- interstitial hydrogen in amorphous gallium zinc oxide (Ga:Zn = 2:1), 168-atom sample no. 2, Fermi level at the conduction band minimum, against ½H2: HISS (remark: a learned potential made the glass; the activation energy is too high, to judge by measurements) ΔE_f(min) + ΔE_m(long-range) for charge state +1 1.03 eV
- oxygen vacancy in 1:2:1 amorphous In-Ga-Zn oxide (In:Ga:Zn cation ratio), 171-atom sample no. 5, Fermi level at the conduction band minimum, against ½O2: r2SCAN (remark: a learned potential made the glass; not checked against measurements; corrected for the glass's own relaxation) ΔE_f(min) + ΔE_m(long-range) for charge state +2 4.12 eV
- oxygen vacancy in amorphous In–Zn–O (In:Zn = 1:1), 162-atom sample no. 1, Fermi level at the conduction band minimum, against ½O2: DD-PBE0 (remark: a learned potential made the glass; not checked against measurements; corrected for the glass's own relaxation) ΔE_f(min) + ΔE_m(long-range) for charge state +2 3.48 eV
- interstitial hydrogen in amorphous indium gallium oxide (In:Ga = 3:1), mean over samples, Fermi level at the conduction band minimum, against ½H2: DD-PBE0 (remark: a learned potential made the glass; the activation energy is too high, to judge by measurements) ΔE_f(min) + ΔE_m(long-range) for charge state +1 0.28 eV
- interstitial hydrogen in amorphous indium gallium zinc oxide (In:Ga:Zn = 10:1:1), 177-atom sample no. 2, Fermi level at the conduction band minimum, against ½H2: HSE06 (remark: a learned potential made the glass; the activation energy is too high, to judge by measurements) ΔE_f(min) + ΔE_m(long-range) for charge state +1 -0.07 eV
- interstitial hydrogen in amorphous indium gallium zinc oxide (In:Ga:Zn = 5:1:6), 162-atom sample no. 7, Fermi level at the conduction band minimum, against ½H2: r2SCAN (remark: a learned potential made the glass; the activation energy is too high, to judge by measurements) ΔE_f(min) + ΔE_m(long-range) for charge state +1 -0.32 eV
- interstitial H in amorphous InGaZnO4 of low density (4.75 g/cm³), 168-atom sample no. 8, Fermi level at the conduction band minimum, against ½H2: HSE06 (relaxed in HSE06) (remark: a learned potential made the glass; the activation energy is too high, to judge by measurements) ΔE_f(min) + ΔE_m(long-range) for charge state +1 0.58 eV
- oxygen vacancy in 1:1:2 amorphous In-Ga-Zn oxide (In:Ga:Zn cation ratio), 162-atom sample no. 6, Fermi level at the conduction band minimum, against ½O2: HISS (remark: a learned potential made the glass; not checked against measurements) ΔE_f(min) + ΔE_m(long-range) for charge state +2 4.75 eV
- an O vacancy in amorphous In-Zn oxide (In:Zn = 1:5), 150-atom sample no. 4, Fermi level at the conduction band minimum, against ½O2: r2SCAN (remark: a learned potential made the glass; not checked against measurements; the highest saddle's energy is only estimated) ΔE_f(min) + ΔE_m(long-range) for charge state +2 2.68 eV
- interstitial hydrogen in amorphous gallium zinc oxide (Ga:Zn = 1:5), 150-atom sample no. 4, Fermi level at the conduction band minimum, against ½H2: HSE06 (relaxed in HSE06) (remark: a learned potential made the glass; the activation energy is too high, to judge by measurements) ΔE_f(min) + ΔE_m(long-range) for charge state +1 0.37 eV
- V_O in a-In2O3, 180-atom sample no. 1, Fermi level at the conduction band minimum, against ½O2: HSE06 (relaxed in HSE06) (remark: a learned potential made the glass; not checked against measurements; corrected for the glass's own relaxation; a lower path may be missing) ΔE_f(min) + ΔE_m(long-range) for charge state +2 2.02 eV
- interstitial hydrogen in amorphous indium gallium zinc oxide (In:Ga:Zn = 4:1:1), 174-atom sample no. 5, Fermi level at the conduction band minimum, against ½H2: r2SCAN (remark: a learned potential made the glass; the activation energy is too high, to judge by measurements) ΔE_f(min) + ΔE_m(long-range) for charge state +1 -0.19 eV
- oxygen vacancy in 2:3:1 amorphous In-Ga-Zn oxide (In:Ga:Zn cation ratio), 174-atom sample no. 2, Fermi level at the conduction band minimum, against ½O2: HISS (remark: a learned potential made the glass; not checked against measurements; the highest saddle's energy is only estimated; corrected for the glass's own relaxation) ΔE_f(min) + ΔE_m(long-range) for charge state +2 4.81 eV
- V_O in a-Ga2O3, 180-atom sample no. 1, Fermi level at the conduction band minimum, against ½O2: HISS (remark: a learned potential made the glass; not checked against measurements; the highest saddle's energy is only estimated) ΔE_f(min) + ΔE_m(long-range) for charge state +2 6.78 eV
- interstitial H in amorphous In-Ga-Zn oxide (In:Ga:Zn = 1:3:6), 154-atom sample no. 7, Fermi level at the conduction band minimum, against ½H2: HSE06 (remark: a learned potential made the glass; the activation energy is too high, to judge by measurements) ΔE_f(min) + ΔE_m(long-range) for charge state +1 0.63 eV
- interstitial hydrogen in amorphous indium gallium zinc oxide (In:Ga:Zn = 3:2:1), 174-atom sample no. 2, Fermi level at the conduction band minimum, against ½H2: HSE06 (relaxed in HSE06) (remark: a learned potential made the glass; the activation energy is too high, to judge by measurements) ΔE_f(min) + ΔE_m(long-range) for charge state +1 0.00 eV
- interstitial hydrogen in amorphous indium gallium oxide (In:Ga = 1:5), 180-atom sample no. 4, Fermi level at the conduction band minimum, against ½H2: HISS (remark: a learned potential made the glass; the activation energy is too high, to judge by measurements) ΔE_f(min) + ΔE_m(long-range) for charge state +1 1.30 eV
- oxygen vacancy in amorphous In–Ga–O (In:Ga = 1:1), 180-atom sample no. 4, Fermi level at the conduction band minimum, against ½O2: HSE06 (remark: a learned potential made the glass; not checked against measurements; corrected for the glass's own relaxation) ΔE_f(min) + ΔE_m(long-range) for charge state +2 3.63 eV
- oxygen vacancy in 1:3:2 amorphous In-Ga-Zn oxide (In:Ga:Zn cation ratio), 168-atom sample no. 8, Fermi level at the conduction band minimum, against ½O2: DD-PBE0 (remark: a learned potential made the glass; not checked against measurements) ΔE_f(min) + ΔE_m(long-range) for charge state +2 5.38 eV
- oxygen vacancy in 3:1:2 amorphous In-Ga-Zn oxide (In:Ga:Zn cation ratio), 168-atom sample no. 2, Fermi level at the conduction band minimum, against ½O2: HSE06 (remark: a learned potential made the glass; not checked against measurements) ΔE_f(min) + ΔE_m(long-range) for charge state +2 2.88 eV
- interstitial hydrogen in amorphous indium zinc oxide (In:Zn = 5:1), 174-atom sample no. 6, Fermi level at the conduction band minimum, against ½H2: r2SCAN (remark: a learned potential made the glass; the activation energy is too high, to judge by measurements) ΔE_f(min) + ΔE_m(long-range) for charge state +1 -0.43 eV
- oxygen vacancy in 2:1:1 amorphous In-Ga-Zn oxide (In:Ga:Zn cation ratio), mean over samples, Fermi level at the conduction band minimum, against ½O2: HISS (remark: a learned potential made the glass; not checked against measurements) ΔE_f(min) + ΔE_m(long-range) for charge state +2 4.13 eV
- an O vacancy in amorphous In-Ga oxide (In:Ga = 2:1), 180-atom sample no. 6, Fermi level at the conduction band minimum, against ½O2: HSE06 (relaxed in HSE06) (remark: a learned potential made the glass; not checked against measurements; corrected for the glass's own relaxation) ΔE_f(min) + ΔE_m(long-range) for charge state +2 3.07 eV
- oxygen vacancy in amorphous Ga–Zn–O (Ga:Zn = 5:1), 174-atom sample no. 1, Fermi level at the conduction band minimum, against ½O2: HISS (remark: a learned potential made the glass; not checked against measurements; corrected for the glass's own relaxation; a lower path may be missing) ΔE_f(min) + ΔE_m(long-range) for charge state +2 6.31 eV